Calculated properties

- bare Ni(111) surface, ordered monolayer of the amine C4H11N (R-NH2 → RNH2*, R = butyl), 3.85 × 10¹⁴ molecules/cm², 1 per cell: r²SCAN+rVV10 on rev-vdW-DF2 geometries (remark: this kind of calculation missed its lab check; such changes were mostly too negative) overlayer-induced change in work function ΔW -2.70 eV
- bare Pd(111) surface, ordered monolayer of the amine C12H27N (R-NH2 → RNH2*, R = dodecyl), 4.36 × 10¹⁴ molecules/cm², 2 per cell: r²SCAN+rVV10 on rev-vdW-DF2 geometries (remark: this kind of calculation missed its lab check; r2SCAN+rVV10's magnetism here may be an artefact; such changes were mostly too negative) overlayer-induced change in work function ΔW -2.98 eV